Computed values

gas-phase dissociative electron attachment e⁻ + MoCp2Cl2 → MoCp2Cl⁻ + Cl by ωB97M-V//ωB97X-D3(BJ) (remark: not checked against measurements) => thermodynamic threshold energy at 0 K 1.79 eV
monoclinic HfO2 (space group P2_1/c), F substituting for O adjacent to an interstitial H atom, q = -2, 4-coordinate O site, point group C1 by RPBE at r²SCAN's lattice => smallest bond length r(H–Hf) at the defect centre 1.918 Å, smallest bond length r(F–Hf) at the defect centre 2.099 Å
corundum (Al2O3), Ge substituting for Al adjacent to a vacant Al site, charge 0, spin 1, about C1 symmetry, nucleus: Al with 6 O at 1.84 to 1.99 Å, 1.87 Å from the atom with the most spin, mean of 2 alike by PBEsol on HSE06 geometries (remark: the ground state is unsure; the isotropic part lacks core polarization) => isotropic hyperfine parameter a for ²⁷Al -8.21 MHz, b(²⁷Al) = (A∥ − A_iso)/2 0.47 MHz
non-crystalline In–Ga–Zn oxide with [In]:[Ga]:[Zn] = 2:2:1, Zn atom (bonded to 4 O and 1 H; to 4 O without the defect; 1.68 Å from the defect) at interstitial H (charge -1; as H on metal; nearest metals Ga at 1.7 Å, Zn at 1.7 Å, In at 3.0 Å, Ga at 3.0 Å and In at 3.2 Å) by r2SCAN meta-GGA (remark: not checked against measurements; a learned potential made the glass; usually not the lowest form at this charge; includes a lasting rearrangement of the glass; without the cell's charged background, about 0.2 eV higher per unit of positive charge; with the core hole its sign may differ) => initial-state chemical shift of the Zn 1s binding energy from its mean in the defect-free film 0.13 eV, defect-induced initial-state shift in the Zn 1s binding energy of the same atom 0.10 eV
an interstitial H2 molecule in amorphous In-Ga-Zn oxide (In:Ga:Zn = 1:1:2), mean over sites beside voids by HSE06 + transition-state theory with r²SCAN prefactors (remark: a learned potential made the glass; not checked against measurements) => decimal logarithm of the per-second rate of the lowest-barrier step from H2 to a metal-bonded H plus a hydroxyl group at 100 °C, charge 0 5.6, decimal logarithm of the per-second rate of the lowest-barrier step from H2 to a metal-bonded H plus a hydroxyl group at 250 °C, charge 0 7.4, decimal logarithm of the per-second rate of the lowest-barrier step from H2 to a metal-bonded H plus a hydroxyl group at 400 °C, charge 0 8.3
bare Mo(110), ordered monolayer of the thiol C11H24OS (R-SH → RS* + ½ H2, R = 11-hydroxyundecyl), 4.77 molecules per nm², 1 per cell by BEEF-vdW on rev-vdW-DF2 geometries (remark: this kind of calculation missed its lab check; such changes were mostly too negative) => work-function modification Δϕ due to the coating -2.55 eV
amorphous InGaZnO4 of low density (4.75 g/cm³), O atom (bonded to 2 Ga; to 2 Ga and 1 Zn without the defect; 2.41 Å from the defect) at an O vacancy holding one H (charge -1; as H on metal; the missing O was bonded to 1 In, 2 Ga and 1 Zn; nearest metals Ga at 1.9 Å, Ga at 2.2 Å, In at 2.3 Å, Ga at 2.9 Å and Zn at 3.0 Å) by HSE06 on r²SCAN geometries (remark: such values missed their lab check; a learned potential made the glass; metals trap two of the electrons, and in HSE06 such forms are almost never as stable as charge +1) => ¹⁷O quadrupolar coupling constant C_Q -5.82 MHz
reaction Al(CH3CH(CH2)CH3)2(Cp)* → Al(CH3CH(CH2)CH3)(Cp)* + CH3CH(CH2)CH3* on Al-terminated θ-CuAl2(001) by harmonic transition-state theory on optB88-vdW//rev-vdW-DF2 (remark: the same calculation in rev-vdW-DF2 missed its lab check on barriers; a bond is so stretched that an adsorbate may be little more than its pieces) => log10(k_rev/s⁻¹) at 300 °C, per site at unit coverages 8.1
amorphous SiO2 with 4.1 OH per nm², reaction O-H* + Ru(tmm)(CO)3 → O-Ru(CO)3(tmm·H)* (Ru(tmm)(CO)3 = tricarbonyl(trimethylenemethane)ruthenium) at a full inhibitor layer of butyltrihydroxysilane (bound by Si(nBu)(OH)3 + H* → SiC4H11O2* + H2O; 2.8 per nm²), 1.45 nm² cell, gas at 10 Pa by transition-state theory on optB88-vdW//r²SCAN+rVV10 (remark: not checked against measurements; from a constrained structure, not a true saddle; one patch of a glass that a learned potential made; the slab has a lower form; the true top may be higher; with estimated vibrations) => Arrhenius Ea of the reaction from the adsorbed state at 250 °C 0.66 eV, log10 k_fwd (k_fwd in s⁻¹, adsorbed reactant) at 250 °C 5.5, log10(k_rev/s⁻¹) at 250 °C 10.9, log10 of the one-way (forward) rate per site in s⁻¹ at 250 °C, with no reverse reaction -0.2
cubic Al2NNb3 (space group P4_132) by r2SCAN meta-GGA => a 7.036 Å [experiment: a = 7.031 Å (β-Mn type (A13), approximate value, nonstoichiometric nitride)]
H2* + Br* → HBr* + H* on Al3Sc (111), mixed Al–Sc terminated surface by harmonic transition-state theory on RPBE//rev-vdW-DF2 => 200 °C forward rate constant per site at unit coverages, log10(k/s⁻¹) 0.2, 300 °C forward rate constant per site at unit coverages, log10(k/s⁻¹) 2.4, 400 °C forward rate constant per site at unit coverages, log10(k/s⁻¹) 4.0, log10(k_rev/s⁻¹) at 300 °C, per site at unit coverages 12.5
RuO(CH2CHCHCH2)* → Ru(CH2CHCHCH2)* + O* on Ru(10-15) by harmonic transition-state theory on RPBE//rev-vdW-DF2 => log10(k_rev/s⁻¹) at 300 °C, per site at unit coverages 5.0
gaseous NbCl3, name: niobium trichloride by B2GP-PLYP-D3(BJ)//ωB97X-D3(BJ) (remark: the singlet is spin-contaminated, so the true gap may differ much) => triplet-to-singlet electronic energy change 0.20 eV
cubic Ir (space group Fm-3m), selenium on an iridium site at a coherent twin boundary (CTB) on (111) by PBEsol on r²SCAN geometries (remark: not checked against measurements; a lower structure may be missing) => segregation energy at the site closest to the fault plane (negative = bound) -0.173 eV
OH- and NH-terminated β-Si3N4(0001) (6.0 OH/nm², 6.0 NH/nm²), tetrakis(tert-butoxo)hafnium adsorbed, lateral cell area: 1.50 nm² by transition-state theory on HSE06-D3(BJ)//r²SCAN+rVV10 (remark: not checked against measurements; the slab has a lower form) => kB T² d ln k_des/dT for molecular desorption at 250 °C 0.99 eV, decadic logarithm of the molecular desorption rate constant in s⁻¹ at 150 °C 9.6, decadic logarithm of the molecular desorption rate constant in s⁻¹ at 250 °C 11.8
HfO2 on SiO2/Si(001), Si atom (bonded to 4 Si at 2.36 to 2.38 Å; 5.4 Å from the defect's centre; 1.7 Å into the Si from the Si/SiO2 interface at the channel's upper face) at interstitial H (charge -1; 0.9 Å into the amorphous SiO2 from the Si/SiO2 interface at the channel's upper face) in a stack by r²SCAN ΔSCF on HSE06 geometries (remark: atoms' shifts narrowly missed their lab check; one small model of the interface; the frozen core made Si's shifts 12% too large in test molecules) => Si 2p binding energy shift with respect to the average in the interior of defect-free silicon -0.39 eV